DFT results

cubic BaPtGe (P2_13) | DFT (r2SCAN) | G-modulus: 25 GPa | Young's modulus E: 67 GPa
Hf2Ga (I4/mcm), (103) surface | DFT (r2SCAN) | surface energy σ: 2.17 J/m2
orthorhombic BaLaCuTe3 (Pnma) | AMSET without the carriers' screening of phonons (r²SCAN's bands fitted to HSE06's, with spin-orbit coupling) | relative contribution of polar optical phonons to electron scattering in the pure crystal at 900 K: 97 % | AMSET n-type PF_best/PF_worst at 900 K and the optimal doping for the best axis: 5.7 | AMSET-calculated best-axis power factor (PF) at 900 K, maximized over electron concentration: 9.5 μW/(cm K²) | electrical conductivity at an electron concentration of 10¹⁹ cm⁻³ and 900 K (AMSET): 16 S/cm | electron drift mobility μ computed using AMSET at a carrier density of 10¹⁹ cm⁻³ and 900 K: 10 cm2/V·s
orthorhombic Ca2Si (Pnma) | vdW-DF-cx | theoretical density: 2.25 g cm⁻³ | decomposition energy (negative if stable): -35 meV atom⁻¹ [lab value: density = 2.17 g/cm³ (PbCl2 type)]
tetragonal Hf4PdAg (P4/mmm) | DFT (r2SCAN) | G-modulus: 51 GPa | Young's modulus E: 134 GPa
HgCdO2 (C2/m) | r²SCAN+rVV10 | highest principal lattice thermal conductivity (LTC) at room temperature from an r2SCAN phonon BTE calculation: 12.62 W/m-K
breyite (monocalcium silicate) (P-1) | hybrid DFT (HSE06) | calculated min. direct gap: 6.66 eV
triclinic NiTaO3 (P-1) | r²SCAN+U | calculated energy gap: 1.01 eV
orthorhombic RaCu2O3 (Cmmm) | r²SCAN+U (remark: without scattering by spins) | a-axis lattice thermal conductivity κ_lat at room temperature (r2SCAN+U, phonon BTE): 8.01 W/m-K | lattice thermal conductivity along the b axis at room temperature (BTE, r2SCAN+U): 6.62 W/m-K | c-axis lattice thermal conductivity at room temperature from the Boltzmann transport equation with r2SCAN+U: 3.38 W/m-K | maximum directional κ_L at room temperature from the r2SCAN+U phonon Boltzmann transport equation: 8.01 W/m-K | average lattice thermal conductivity of the isotopically pure crystal at room temperature (BTE, r2SCAN+U): 6.03 W/m-K
tetragonal Sr2Cu2CoO2Se2 (I4/mmm), gap: HSE06, wavelength: 193, thickness: 500 | r²SCAN+rVV10 with independent particles and HSE06's gap, where absorption reaches 1 per μm | threshold energy hν for an absorption coefficient of 1 per micron: 2.41 eV
rhombohedral TiNb3O6 (R-3) | hybrid DFT (HSE06) | V/N: 12.9 Å³/atom
gamma-trititanium pentaoxide (C2/c) | DFT (r2SCAN) | largest site-resolved magnetic moment: 0.51 Bohr magnetons | volume magnetization μ_0M: 0.27 T | absolute value of the spin polarization at E_F: 94 % | E(lowest non-FM order) − E(FM): 4 meV per magnetic atom
monoclinic Sc4Zn (C2/m) | DFT (r2SCAN) | theoretical density: 3.61 g cm⁻³ | decomposition energy (negative if stable): 51 meV atom⁻¹ | cohesive energy: 3.64 eV/atom | N(E_F): 0.79 per eV per atom
chalcopyrite InGaP2 (I-42d) | an optimally tuned hybrid (PBE-based) | tuned short-range Fock exchange fraction α: 22.2 % | spread of the Wannier function used for tuning: 3.79 Å²
stannite-type copper iron tin selenide | DFT (r2SCAN) | V/N: 23.0 Å³/atom
tetragonal Sr2Cu3O4Cl2 (I4/mmm), (114) face | DFT (r2SCAN) (remark: may be polar) | surface energy σ: 0.70 J/m2
hexagonal Sc2Fe3Al (P6_3/mmc), (0001) face | DFT (r2SCAN) | surface energy σ: 1.99 J/m2
tetragonal TaPd (P4/nmm) | DFT (r2SCAN) | avg. imaginary dielectric constant from band-to-band transitions (800–2500 nm): 23.0 | ⟨σ_abs⟩/V over the 700–1350 nm band for a small sphere in H₂O: 4.3 μm² per μm³ | ⟨σ_abs⟩/V over the 400–700 nm band for a small sphere in H₂O: 10.5 μm² per μm³
Sc4ZrN5 (Immm) | DFT (r2SCAN) | bulk modulus K: 224 GPa
Ba4Nb2O9 (P63/m), (0001) surface | DFT (r2SCAN) | surface energy σ: 0.66 J/m2
monoclinic AsSe2 (P2_1) | strained cells' levels (r²SCAN, without spin-orbit coupling) | electron deformation potential: 2.6 eV
rhombohedral Y2Mn5Co12 (R-3m), wavelength: 633, thickness: 10 | r²SCAN, for the best-conducting or the mean polarisation | lowest plasmon energy for the most conductive or the average polarisation: 8.52 eV
orthorhombic Hf4BN2 (Cmcm) | DFT (r2SCAN) | enthalpy of formation: -1.33 eV/atom
tetragonal Sc2Mg2Ag (I4/mmm) | anisotropic Eliashberg theory in r²SCAN | anisotropic Eliashberg Tc with the r2SCAN functional (incl. SOC correction, if any): 0.1 K